DFT results

orthorhombic Mo2TiSi6 [C222, orthorhombic]
functional: PET-MAD-S 1.6 (machine-learned potential)
formation energy: -0.5 eV/atom

CsZnAs [P-6m2]
functional: r²SCAN
formation energy: -0.6 eV/atom

LiYRhP [F-43m]
functional: vdW-DF
formation energy: -0.8 eV/atom

Hf2Ti2C3 [I4/mmm]
functional: SevenNet-0 (machine-learned potential)
formation energy: -0.8 eV/atom

rhombohedral AlGaAsSb [R3m, rhombohedral]
functional: DFT-LDA
remark: doubtful: it includes the strain energy of another functional's geometry
formation energy: -0.3 eV/atom

Hf2NbCN [R3m]
functional: PET-MAD-S 1.6 (machine-learned potential)
formation energy: -1.2 eV/atom

Y2PdZnAl4 [Amm2]
functional: LAK
remark: doubtful: it includes the strain energy of another functional's geometry
formation energy: -0.6 eV/atom

trigonal AuCuTe2 [P3m1, trigonal]
functional: DFT-LDA
formation energy: 0.1 eV/atom

tetragonal InNiCu2 [P4/mmm, tetragonal]
functional: HSE
formation energy: -0.1 eV/atom

H-phase AlTi2N
functional: GGA-PBEsol
formation energy: -1.3 eV/atom

hexagonal Al3Au2Ba [P6/mmm, hexagonal]
functional: DFT-LDA
formation energy: -0.6 eV/atom

Zr2AuZn [P4/mmm]
functional: mBEEF
formation energy: -0.5 eV/atom

orthorhombic ZnHg2CdTe2S2 [Amm2, orthorhombic]
functional: HSE
formation energy: -0.4 eV/atom

rhombohedral Cu4CaP2 [R-3m, rhombohedral]
functional: GGA-PBEsol
formation energy: -0.5 eV/atom

orthorhombic RuTi3 [Immm, orthorhombic]
functional: AM05
remark: doubtful: it includes the strain energy of another functional's geometry
formation energy: -0.4 eV/atom

AgSO3 [P21/m]
functional: GGA-PBEsol
formation energy: -0.6 eV/atom

Cu5In [P-6m2]
functional: HSE
formation energy: 0.2 eV/atom

rhombohedral CdHf2C [R3m, rhombohedral]
functional: RPA@r2SCAN
formation energy: -0.6 eV/atom

KMgAgTe2 [I-4m2]
functional: r²SCAN
formation energy: -0.9 eV/atom

monoclinic Ti2HfMg3N6 [C2/m, monoclinic]
functional: HSE
formation energy: -1.5 eV/atom

RbLaIn2I6 [R3]
functional: r2SCAN+SOC
formation energy: -1.4 eV/atom

Ca2ScBiO6 [R-3]
functional: r²SCAN
formation energy: -2.7 eV/atom

monoclinic BiMoAs [C2/m, monoclinic]
functional: OFR2
formation energy: 0.1 eV/atom

trigonal B5AlP4As2 [P3m1, trigonal]
functional: GGA-PBEsol
formation energy: -0.1 eV/atom

monoclinic Re2WS2Se4 [Cm, monoclinic]
functional: HSE06+D3(BJ)
formation energy: -0.5 eV/atom

tetragonal ZnSc2Mg [P4mm, tetragonal]
functional: r²SCAN
formation energy: -0.1 eV/atom

tetragonal ZnRb2GeSe4 [I-42m, tetragonal]
functional: DFT-LDA
formation energy: -0.8 eV/atom

tetragonal Al2Pt2La [I4/mmm, tetragonal]
functional: HSE
remark: doubtful: it includes the strain energy of another functional's geometry
formation energy: -1.2 eV/atom

monoclinic AlGaMgSe2Te2 [C2, monoclinic]
functional: vdW-DF
formation energy: -0.8 eV/atom

NbAu2 [I4/mmm]
functional: PET-OMAD-S (machine-learned potential)
formation energy: -0.1 eV/atom

tetragonal Na2RbCsS2 [P4mm, tetragonal]
functional: SOGGA11
formation energy: -0.8 eV/atom

trigonal Zn3SSe2 [P3m1, trigonal]
functional: r2SCAN-L
formation energy: -0.8 eV/atom